Simulation summary

| crystal | space group | method | remark | result |
|---|---|---|---|---|
| FePd2Ni5 | I4/mmm | EAM (force field) | - | Voigt–Reuss–Hill shear modulus 53.00 GPa; E_Hill 142.0 GPa; elastic tensor component C11 196.2 GPa; elastic tensor component C12 122.2 GPa; elastic tensor component C13 132.7 GPa; elastic tensor component C33 166.0 GPa |
| Pb2FeTaO6 | I4/m, no. 87 | hybrid DFT (HSE06) | not the ground state | mean atomic volume 12.7 Å3/atom |